Computed values

| Formula | Space group | Case | Method | Remark | Result |
|---|---|---|---|---|---|
| Au2InAlSSe3 | P1 | - | DFT-HSE06 | - | calculated band gap 2.48 eV |
| Ca4Cd2As2BiSb | Cm | in the Ca4Mg2As2BiSb lattice | DFT-HSE06 | - | calculated minimum direct band gap 1.080 eV |
| Mg5Cd | Amm2 | - | DFT-PBEsol | - | bulk modulus B0 41 GPa |
| CsLi2Br3 | P-4m2 | - | HSE06+BSE | - | n_BSE(589 nm) 1.907 |
| NbTiCSi | R3m | - | revTPSS | doubtful: it includes the strain energy of another functional's geometry | formation energy -0.66 eV per atom |
| Ga2AsBi | I-42d | - | DFT-HSE06 | - | calculated band gap 0.00 eV |
| LuGeSi | Cmcm | - | DFT-HSE06 | - | formation energy -0.55 eV per atom |
| Ca4Hf3TiO11 | Pm | - | MACE-MPA-0 (machine-learned potential) | - | volume 13.7 A^3/atom |